Relaxed structures from a DFT study of these cases:
- an O vacancy with added 2 H near the interface of amorphous HfO2 on amorphous Al2O3
- an O vacancy near the interface of amorphous HfO2 on amorphous Al2O3

They can include metastable forms and reference structures, such as a clean host or a free molecule. Learned potentials proposed many of the starting structures, and made any amorphous part.

A periodic cell (Al52H2Hf40O157, charge +3, net moment 1 μB), relaxed in HSE06:
251
Lattice="11 0 0 0 11 0 0 0 23.3476" pbc="T T T"
Al 3.312 7.167 0.04
O 0.756 4.511 0.146
Hf 0.069 6.549 0.231
Hf 1.207 9.49 0.334
Hf 4.697 2.285 0.436
O 9.675 3.085 0.514
O 3.77 5.459 0.548
O 2.438 0.158 0.567
O 7.126 7.259 0.618
Hf 8.176 1.843 0.802
Hf 4.526 10.001 1.002
O 10.086 8.231 1.148
Hf 8.095 8.928 1.072
O 1.759 7.613 1.192
O 4.422 7.828 1.362
O 8.592 10.979 1.474
O 7.496 4.997 1.583
O 0.972 1.912 1.675
Hf 5.404 5.806 1.798
O 6.338 9.809 1.796
O 4.437 1.132 2.015
O 5.085 3.746 1.959
O 10.214 5.649 2.027
Hf 0.056 3.74 2.097
O 0.928 9.852 2.362
Hf 2.345 0.69 2.74
O 7.125 1.775 2.679
O 3.493 9.923 2.747
O 1.688 4.357 2.936
Hf 2.974 7.982 3.103
Hf 10.75 8.28 3.114
O 8.48 9.025 3.153
Hf 8.477 5.289 3.314
Hf 7.42 10.867 3.321
O 3.999 6.27 3.37
O 9.548 3.493 3.517
O 6.639 6.492 3.477
Hf 5.292 2.615 3.658
O 1.272 7.115 3.666
O 3.489 1.782 4.13
O 9.488 6.986 4.18
O 7.074 3.99 4.308
O 1.255 0.836 4.425
O 8.964 0.53 4.504
Hf 2.559 5.114 4.457
O 4.473 4.206 4.591
Hf 7.52 7.961 4.721
O 6.389 9.755 4.716
Hf 8.384 2.488 4.978
O 10.835 9.112 4.957
O 3.254 8.336 5.103
O 6.445 1.598 5.212
Hf 5.78 5.571 5.412
Hf 10.773 0.074 5.454
O 1.869 3.525 5.527
O 7.836 6.042 5.636
O 5.808 7.574 5.866
Hf 2.624 1.644 6.031
O 1.383 6.067 5.97
Hf 4.704 9.308 6.006
O 10.105 5.13 6.136
Hf 10.506 7.226 6.102
O 4.168 0.262 6.202
O 10.33 2.043 6.157
O 8.627 8.612 6.248
O 3.936 5.661 6.72
O 1.437 0.042 6.82
O 4.269 2.759 6.869
O 8.2 3.133 6.854
Hf 0.682 4.177 7.003
Hf 5.66 1.316 7.219
O 6.375 4.9 7.215
Hf 8.427 5.083 7.377
Hf 2.585 7.05 7.416
O 0.855 8.242 7.356
O 9.938 10.649 7.419
Hf 7.968 9.841 7.623
O 7.721 0.827 7.66
O 5.924 10.09 7.693
O 3.661 8.81 7.796
O 1.687 2.484 7.877
O 9.543 6.892 7.912
Hf 9.467 1.78 8.024
Hf 4.72 4.296 8.19
O 10.094 3.824 8.377
O 1.364 5.505 8.389
Hf 0.753 10.041 8.374
O 5.954 2.722 8.825
O 4.153 0.959 8.937
O 0.025 0.818 9.404
O 3.245 6.696 9.352
O 8.553 9.244 9.402
Hf 4.34 9.942 9.402
O 8.314 5.421 9.578
Hf 2.205 1.761 9.701
O 3.352 3.793 9.673
O 5.53 5.637 9.652
O 2.221 10.568 9.697
Hf 9.669 7.423 9.841
O 8.944 2.185 9.984
O 0.338 8.564 10.003
O 5.842 8.529 10.1
Hf 2.1 5.242 10.253
Hf 9.734 3.99 10.409
O 0.955 3.561 10.489
O 5.929 10.961 10.497
Hf 5.471 1.893 10.629
Al 6.915 5.253 10.671
Hf 4.664 7.063 10.816
O 10.731 5.936 10.882
O 3.485 8.837 11.014
Hf 7.345 9.606 11.086
Hf 10.176 0.927 11.325
O 3.627 1.72 11.327
O 6.257 3.742 11.251
O 8.577 7.818 11.484
Hf 1.524 9.061 11.64
O 1.236 1.403 11.716
O 8.299 0.264 11.771
O 3.166 6.053 11.893
O 6.386 6.399 11.981
O 10.167 2.861 12.097
H 6.532 3.422 12.133
O 10.912 10.158 12.154
Al 0.921 3.157 12.263
O 6.402 1.877 12.673
Al 10.8 6.188 12.685
Al 2.738 1.24 12.805
O 1.066 7.461 12.804
O 0.814 4.796 13.025
Al 7.627 7.279 12.955
O 6.991 9.037 12.989
H 6.31 5.24 13.24
Al 8.042 1.291 13.323
O 2.092 10.415 13.261
O 2.235 2.887 13.448
O 9.111 6.073 13.406
O 9.819 0.833 13.644
Al 2.78 6.555 13.597
O 4.198 0.586 13.666
O 6.645 4.606 13.913
O 3.535 8.165 13.932
Al 0.27 10.729 13.928
Al 5.596 1.474 14.186
O 8.57 2.818 14.249
Al 8.42 4.552 14.196
Al 3.583 9.979 14.315
O 4.44 5.844 14.38
O 7.018 0.426 14.568
Al 1.531 4.088 14.713
O 6.838 7.262 14.707
Al 6.853 9.666 14.658
O 0.831 1.199 14.937
Al 10.178 2.142 14.918
Al 4.918 7.522 14.983
O 2.007 5.824 15.068
Al 5.35 4.569 15.171
O 5.186 9.426 15.211
O 10.759 9.652 15.213
O 10.77 3.877 15.263
O 5.223 2.773 15.376
O 8.196 9.176 15.687
O 3.062 10.786 15.811
O 8.419 5.215 15.87
O 2.356 3.183 16.03
Al 8.179 7.353 15.977
Al 2.167 1.329 16.085
O 9.96 7.093 16.181
O 9.586 1.232 16.308
Al 9.284 10.428 16.399
Al 10.241 5.215 16.477
Al 0.043 8.473 16.508
O 4.316 7.295 16.635
Al 2.288 6.267 16.818
O 5.828 4.869 16.89
O 1.617 7.932 17.149
Al 4.293 10.342 17.087
Al 5.503 2.398 17.174
O 5.309 0.724 17.343
O 0.73 5.514 17.349
O 7.238 2.862 17.37
Al 7.611 4.669 17.387
O 7.321 7.145 17.518
Al 8.491 1.662 17.592
O 10.352 9.715 17.638
O 8.009 10.983 17.648
O 2.504 1.535 17.777
Al 2.544 3.379 17.815
Al 5.575 7.612 17.821
O 3.188 5.17 17.899
O 9.592 4.394 17.96
O 5.499 9.334 18.008
O 2.926 10.073 18.247
O 4.405 3.163 18.426
Al 4.885 4.972 18.48
Al 2.087 8.651 18.711
Al 6.841 10.257 18.709
O 1.168 3.543 18.955
Al 0.168 5.044 19.041
O 9.121 2.066 19.15
O 7.612 5.125 19.109
O 5.294 6.578 19.186
Al 10.687 10.389 19.25
Al 2.668 0.511 19.301
Al 7.989 6.976 19.307
O 9.711 6.891 19.52
O 7.613 8.858 19.51
O 0.845 0.647 19.574
Al 8.826 3.845 19.614
O 0.655 8.992 19.686
O 1.115 6.265 19.97
O 3.05 7.929 19.965
O 6.694 0.437 20.106
Al 0.99 2.32 20.216
O 2.743 2.006 20.312
O 5.353 4.438 20.288
Al 3.972 3.218 20.424
O 9.439 10.787 20.396
Al 8.261 1.283 20.545
Al 10.992 7.558 20.465
O 10.285 4.227 20.552
O 3.776 10.654 20.563
Al 2.686 6.323 20.8
O 7.851 3.052 20.895
Al 5.71 6.097 21.003
O 7.253 6.988 21.029
O 2.985 4.547 21.141
Al 7.242 8.733 21.224
Al 3.978 8.897 21.16
Al 5.285 0.308 21.274
O 5.067 2.255 21.453
O 5.661 9.387 21.553
Al 6.389 3.499 21.661
O 4.318 6.98 21.735
O 0.48 2.415 21.926
Al 9.559 10.637 22.138
O 0.089 8.087 22.175
O 8.491 1.016 22.322
Al 10.385 3.872 22.347
O 6.38 5.106 22.439
O 8.405 9.313 22.435
O 1.946 6.352 22.452
O 9.458 5.544 22.724
O 3.129 8.976 22.806
Al 2.517 4.568 22.915
O 0.101 10.954 22.889
O 5.177 0.393 23.051
O 2.827 2.804 23.25
Al 1.352 1.547 23.285
O 6.628 2.728 23.32
Al 7.792 5.743 23.311

A periodic cell (Al52H2Hf40O157, charge +2), relaxed in HSE06:
251
Lattice="11 0 0 0 11 0 0 0 23.3476" pbc="T T T"
Al 3.305 7.171 0.029
O 0.754 4.522 0.148
Hf 0.054 6.559 0.232
Hf 1.185 9.503 0.337
Hf 4.696 2.309 0.439
O 2.414 0.176 0.539
O 9.674 3.089 0.517
O 3.767 5.464 0.53
O 7.116 7.251 0.641
Hf 8.171 1.849 0.802
Hf 4.517 10.004 0.965
O 10.06 8.239 1.135
Hf 8.07 8.939 1.061
O 1.73 7.61 1.19
O 4.412 7.837 1.335
O 8.575 10.983 1.462
O 7.485 4.987 1.597
O 0.98 1.943 1.671
Hf 5.38 5.826 1.827
O 6.318 9.816 1.785
O 4.421 1.147 1.999
O 5.077 3.759 1.954
O 10.206 5.668 2.023
Hf 0.064 3.77 2.123
O 0.895 9.847 2.358
Hf 2.351 0.718 2.723
O 7.091 1.773 2.652
O 3.452 9.94 2.665
O 1.665 4.409 2.984
Hf 2.923 8.013 3.082
Hf 10.7 8.283 3.113
O 8.455 9.023 3.143
Hf 8.45 5.28 3.335
O 3.943 6.3 3.333
Hf 7.385 10.871 3.33
O 9.539 3.495 3.517
O 6.607 6.472 3.498
Hf 5.292 2.628 3.661
O 1.225 7.146 3.727
O 3.474 1.819 4.104
O 9.456 6.978 4.184
O 7.077 3.98 4.331
O 1.26 0.834 4.413
O 8.953 0.527 4.463
Hf 2.596 5.15 4.508
O 4.501 4.25 4.561
Hf 7.507 7.959 4.728
O 6.372 9.747 4.724
Hf 8.383 2.482 4.997
O 3.262 8.464 5.002
O 10.802 9.112 4.961
O 6.446 1.586 5.194
Hf 10.76 0.077 5.428
O 1.895 3.52 5.505
Hf 5.781 5.571 5.496
O 7.815 6.031 5.662
O 5.791 7.569 5.869
Hf 2.613 1.6 6.018
Hf 4.677 9.287 6.036
O 4.18 0.25 6.091
O 10.282 2.021 6.111
O 10.157 5.131 6.127
O 1.448 6.078 6.071
Hf 10.6 7.205 6.075
O 8.579 8.635 6.236
O 3.913 5.663 6.65
O 1.397 0.01 6.799
O 4.293 2.769 6.794
O 8.207 3.181 6.865
Hf 0.756 4.188 6.994
Hf 5.63 1.279 7.23
O 0.965 8.2 7.35
O 6.355 4.979 7.377
Hf 8.458 5.119 7.398
O 9.892 10.646 7.398
O 7.701 0.862 7.593
Hf 7.914 9.866 7.589
Hf 2.627 6.981 7.663
O 5.879 10.156 7.692
O 1.649 2.455 7.79
O 9.602 6.945 7.837
O 3.746 8.7 7.895
Hf 9.463 1.775 8.002
Hf 4.68 4.193 8.167
O 10.2 3.785 8.346
Hf 0.648 9.963 8.334
O 1.623 5.349 8.455
O 3.896 0.878 8.64
O 5.885 2.679 8.915
O 4.202 5.902 9.332
O 0.027 0.847 9.354
O 8.389 9.251 9.373
O 8.436 5.43 9.486
Hf 4.317 10.079 9.45
Hf 2.178 1.693 9.605
O 3.347 3.475 9.612
O 2.112 10.391 9.706
Hf 9.422 7.36 9.83
O 8.941 2.223 9.931
O 0.024 8.657 9.904
O 5.785 8.555 10.01
O 2.346 7.279 10.065
Hf 9.766 4.07 10.277
Hf 2.4 5.166 10.306
O 5.869 0.083 10.44
O 0.96 3.746 10.508
Hf 4.476 7.32 10.799
Hf 5.393 2.17 10.851
O 10.486 5.993 10.957
Hf 7.236 9.695 11.061
O 3.595 1.387 11.207
O 3.613 9.102 11.247
Hf 10.179 0.951 11.279
H 7.66 4.45 11.274
Hf 1.496 8.987 11.337
O 8.313 7.814 11.452
O 5.043 3.933 11.628
O 1.199 1.486 11.657
H 7.836 3.847 11.694
O 8.311 0.278 11.754
O 10.121 2.943 12.02
O 3.353 5.958 12.139
O 5.919 6.634 12.138
O 10.965 10.167 12.068
Al 0.877 3.227 12.23
O 6.482 1.961 12.634
Al 2.703 1.208 12.745
Al 10.685 6.194 12.691
Al 5.156 5.178 12.794
O 0.993 7.468 12.784
Al 7.408 7.298 12.91
O 6.886 9.108 12.981
O 0.778 4.855 13.065
O 2.1 10.444 13.235
Al 8.084 1.318 13.295
O 8.965 6.014 13.342
O 2.237 2.923 13.37
O 9.867 0.864 13.592
Al 2.47 6.704 13.561
O 4.209 0.666 13.662
Al 0.312 10.709 13.849
O 6.548 4.548 13.904
O 3.465 8.132 14.002
Al 5.633 1.534 14.142
O 8.613 2.843 14.229
Al 8.267 4.555 14.203
Al 3.575 10.009 14.263
O 4.505 5.688 14.437
O 7.028 0.465 14.54
Al 6.821 9.703 14.642
Al 1.56 4.101 14.688
O 6.783 7.275 14.714
O 0.861 1.208 14.905
Al 10.22 2.153 14.895
Al 4.875 7.496 14.968
O 2.021 5.849 15.072
O 5.154 9.431 15.198
O 10.761 9.667 15.174
O 10.828 3.861 15.296
Al 5.473 4.484 15.314
O 5.275 2.696 15.488
O 8.176 9.193 15.661
O 3.106 10.82 15.792
O 8.405 5.206 15.872
Al 8.167 7.365 15.945
Al 2.198 1.349 16.041
O 2.408 3.198 15.996
O 9.959 7.095 16.121
O 9.608 1.243 16.283
Al 10.257 5.211 16.447
Al 9.286 10.438 16.368
Al 0.042 8.481 16.468
O 4.287 7.223 16.615
Al 2.323 6.28 16.818
O 5.877 4.887 16.98
O 1.614 7.942 17.131
Al 4.283 10.315 17.07
Al 5.549 2.314 17.272
O 0.738 5.536 17.34
O 7.266 2.863 17.43
Al 7.658 4.695 17.44
O 5.379 0.631 17.537
O 7.332 7.134 17.501
O 8.024 0.011 17.631
Al 8.549 1.679 17.595
O 10.35 9.713 17.609
O 2.537 1.541 17.743
Al 2.56 3.375 17.792
Al 5.572 7.561 17.788
O 3.196 5.151 17.908
O 5.467 9.271 17.943
O 9.593 4.42 17.957
O 2.909 10.077 18.224
O 4.423 3.142 18.442
Al 4.889 4.954 18.518
Al 6.739 10.339 18.619
Al 2.071 8.659 18.698
O 1.165 3.534 18.921
Al 0.189 5.043 19.021
O 9.172 2.075 19.162
O 7.639 5.156 19.157
O 5.288 6.575 19.182
Al 10.671 10.391 19.227
Al 2.66 0.519 19.275
Al 7.974 7.036 19.303
O 0.834 0.657 19.53
O 9.689 6.97 19.518
O 7.54 8.921 19.455
Al 8.839 3.86 19.636
O 0.654 9.011 19.68
O 3.04 7.937 19.947
O 1.102 6.282 19.956
O 6.684 0.452 20.104
Al 0.968 2.322 20.197
O 2.724 2.009 20.296
O 5.336 4.449 20.298
Al 3.951 3.221 20.435
O 9.436 10.783 20.391
Al 8.26 1.28 20.533
Al 10.984 7.581 20.463
O 3.769 10.665 20.538
O 10.305 4.244 20.552
Al 2.677 6.334 20.791
O 7.839 3.046 20.871
Al 5.72 6.121 20.999
O 7.231 7.056 21.008
O 2.96 4.555 21.126
Al 3.96 8.909 21.149
Al 7.215 8.801 21.175
Al 5.271 0.328 21.267
O 5.057 2.269 21.447
O 5.63 9.411 21.569
Al 6.389 3.508 21.651
O 4.308 6.988 21.719
O 0.473 2.42 21.914
Al 9.543 10.642 22.135
O 0.079 8.101 22.172
O 8.489 1.031 22.311
Al 10.386 3.878 22.358
O 6.411 5.123 22.408
O 1.935 6.364 22.44
O 8.372 9.332 22.42
O 9.447 5.544 22.724
O 3.102 8.979 22.79
Al 2.508 4.581 22.908
O 0.078 10.961 22.889
O 5.168 0.42 23.041
O 2.825 2.818 23.233
Al 1.346 1.566 23.28
O 6.628 2.744 23.307
Al 7.789 5.737 23.34

A periodic cell (Al52H2Hf40O157, charge +2), relaxed in HSE06:
251
Lattice="11 0 0 0 11 0 0 0 23.3476" pbc="T T T"
Al 3.301 7.171 0.04
O 0.748 4.521 0.158
Hf 0.047 6.558 0.256
Hf 1.184 9.508 0.329
Hf 4.69 2.29 0.43
O 2.411 0.177 0.534
O 9.665 3.086 0.517
O 3.758 5.464 0.54
O 7.107 7.25 0.629
Hf 8.164 1.845 0.783
Hf 8.053 8.939 1.048
Hf 4.506 9.999 0.99
O 10.038 8.232 1.147
O 1.723 7.624 1.207
O 4.405 7.83 1.355
O 8.577 10.984 1.455
O 7.469 4.992 1.597
O 0.978 1.944 1.67
Hf 5.375 5.819 1.828
O 6.315 9.817 1.79
O 5.064 3.746 1.946
O 4.405 1.13 2.001
O 10.182 5.639 2.018
Hf 0.055 3.764 2.133
O 0.859 9.914 2.334
O 7.072 1.766 2.625
Hf 2.331 0.714 2.729
O 3.421 9.923 2.687
O 1.651 4.415 3.005
Hf 2.907 7.994 3.115
Hf 10.66 8.396 3.124
O 8.46 9.052 3.145
Hf 8.461 5.299 3.332
Hf 7.402 10.887 3.329
O 3.93 6.282 3.353
O 9.54 3.506 3.538
O 6.599 6.484 3.488
Hf 5.294 2.606 3.643
O 1.163 7.242 3.755
O 3.483 1.797 4.123
O 9.461 7.014 4.17
O 7.076 3.983 4.317
O 1.251 0.856 4.422
O 8.956 0.569 4.486
Hf 2.627 5.085 4.537
O 4.516 4.214 4.561
Hf 7.513 7.972 4.727
O 6.344 9.762 4.687
Hf 8.385 2.517 5.025
O 3.27 8.436 5.048
O 10.777 9.176 4.993
O 6.448 1.599 5.193
Hf 10.759 0.13 5.472
O 1.867 3.506 5.548
Hf 5.804 5.572 5.459
O 7.835 6.034 5.621
O 5.801 7.574 5.865
Hf 2.616 1.617 6.04
O 1.478 6.071 6.045
Hf 10.679 7.219 6.037
Hf 4.708 9.306 6.023
O 10.185 5.149 6.127
O 4.167 0.266 6.181
O 10.319 2.078 6.169
O 8.539 8.685 6.232
O 3.933 5.646 6.59
O 1.412 0.054 6.817
O 4.298 2.792 6.827
O 8.207 3.223 6.873
Hf 0.725 4.179 7.051
Hf 5.668 1.318 7.226
O 1.024 8.223 7.329
O 6.372 5.035 7.359
Hf 8.488 5.169 7.397
O 9.919 10.673 7.434
O 7.733 0.893 7.573
Hf 2.691 6.977 7.568
Hf 7.947 9.897 7.612
O 5.906 10.178 7.689
O 9.659 6.991 7.799
O 1.717 2.494 7.867
O 3.767 8.71 7.89
Hf 9.472 1.828 8.054
Hf 4.729 4.231 8.168
O 10.144 3.841 8.417
O 1.646 5.399 8.439
Hf 0.681 9.981 8.357
O 4.047 0.99 8.83
O 5.984 2.72 8.847
O 4.141 6.013 9.244
O 0.043 0.882 9.387
O 8.381 5.542 9.445
O 8.431 9.257 9.385
Hf 4.344 10.076 9.414
Hf 2.177 1.76 9.706
O 3.544 3.531 9.742
O 2.161 10.449 9.692
Hf 9.464 7.36 9.81
O 0.081 8.665 9.899
O 8.9 2.197 9.975
O 5.802 8.567 10.005
Hf 2.39 5.187 10.287
O 2.335 7.284 10.302
O 5.909 0.092 10.433
Hf 9.499 4.094 10.419
O 1.146 3.625 10.501
Hf 5.365 2.066 10.702
Hf 4.476 7.353 10.812
O 10.502 5.941 10.935
Hf 7.279 9.675 11.067
O 3.665 9.166 11.227
Hf 10.179 0.957 11.307
O 3.585 1.502 11.326
O 5.592 4.144 11.367
H 6.586 4.204 11.413
O 8.358 7.819 11.441
Hf 1.532 8.994 11.382
O 8.285 0.299 11.746
O 1.194 1.433 11.734
H 8.033 4.25 11.682
O 10.193 2.952 12.035
O 3.469 5.786 12.123
O 10.932 10.141 12.069
Al 0.933 3.229 12.223
O 5.918 6.726 12.173
O 6.353 1.942 12.593
Al 10.713 6.199 12.672
Al 2.668 1.184 12.824
Al 5.199 5.231 12.771
O 1.022 7.454 12.8
Al 7.463 7.312 12.913
O 0.859 4.884 13.025
O 6.959 9.115 12.986
O 2.08 10.367 13.234
Al 8.018 1.334 13.26
O 2.264 2.925 13.4
O 9.01 6.078 13.37
Al 2.488 6.599 13.537
O 9.83 0.84 13.583
O 4.147 0.62 13.727
Al 0.278 10.674 13.835
O 6.524 4.536 13.868
O 3.473 8.062 13.939
Al 5.577 1.506 14.13
Al 8.264 4.541 14.076
O 8.582 2.824 14.195
Al 3.55 9.942 14.275
O 4.505 5.667 14.421
O 6.991 0.468 14.517
Al 6.817 9.704 14.638
Al 1.568 4.067 14.703
O 6.788 7.25 14.701
O 0.867 1.175 14.861
Al 10.194 2.136 14.851
Al 4.883 7.472 14.94
O 2.034 5.804 15.08
O 5.146 9.387 15.148
O 10.822 3.841 15.245
O 10.74 9.647 15.177
Al 5.475 4.467 15.296
O 5.254 2.685 15.471
O 8.161 9.182 15.663
O 8.395 5.164 15.811
O 3.055 10.734 15.816
Al 8.161 7.342 15.923
Al 2.17 1.294 16.049
O 2.382 3.146 16.012
O 9.946 7.075 16.127
O 9.615 1.233 16.265
Al 10.236 5.185 16.409
Al 9.284 10.424 16.356
Al 0.029 8.459 16.471
O 4.28 7.205 16.59
Al 2.312 6.255 16.816
O 5.866 4.867 16.963
O 1.601 7.917 17.139
Al 4.24 10.301 17.105
Al 5.536 2.299 17.255
O 0.718 5.509 17.318
O 7.254 2.842 17.407
Al 7.655 4.674 17.398
O 5.355 0.615 17.517
O 7.323 7.111 17.48
O 8.014 0.005 17.612
Al 8.547 1.671 17.571
O 10.345 9.704 17.607
O 2.522 1.499 17.751
Al 2.551 3.341 17.797
Al 5.562 7.542 17.765
O 9.573 4.396 17.926
O 3.183 5.127 17.906
O 5.452 9.254 17.93
O 2.885 10.052 18.262
O 4.413 3.12 18.435
Al 4.882 4.935 18.505
Al 6.733 10.322 18.598
Al 2.044 8.629 18.712
O 1.148 3.519 18.913
Al 0.171 5.034 19.003
O 9.16 2.06 19.146
O 7.623 5.135 19.125
O 5.275 6.562 19.166
Al 10.656 10.376 19.226
Al 2.636 0.502 19.3
Al 7.965 7.01 19.279
O 7.541 8.905 19.43
O 9.68 6.933 19.509
O 0.813 0.644 19.55
Al 8.82 3.843 19.614
O 0.625 8.989 19.689
O 1.09 6.263 19.956
O 3.021 7.923 19.963
O 6.669 0.437 20.087
Al 0.944 2.319 20.198
O 2.703 2.007 20.297
O 5.319 4.438 20.293
Al 3.936 3.212 20.438
O 9.414 10.768 20.381
Al 8.243 1.267 20.514
O 10.285 4.224 20.54
Al 10.963 7.554 20.471
O 3.75 10.658 20.558
O 7.816 3.03 20.848
Al 2.662 6.323 20.8
Al 5.71 6.114 20.987
O 7.224 7.043 20.985
O 2.949 4.548 21.137
Al 7.214 8.789 21.151
Al 3.954 8.896 21.153
Al 5.265 0.309 21.265
O 5.042 2.256 21.448
O 5.63 9.399 21.543
Al 6.375 3.501 21.64
O 4.304 6.98 21.724
O 0.466 2.424 21.92
Al 9.533 10.636 22.124
O 0.063 8.086 22.18
O 8.478 1.026 22.296
Al 10.379 3.882 22.357
O 6.409 5.117 22.395
O 8.36 9.326 22.411
O 1.928 6.365 22.453
O 9.445 5.543 22.723
O 3.107 8.975 22.8
Al 2.502 4.58 22.918
O 0.073 10.954 22.871
O 5.167 0.398 23.044
O 2.822 2.816 23.237
Al 1.345 1.571 23.279
O 6.617 2.741 23.297
Al 7.782 5.731 23.335
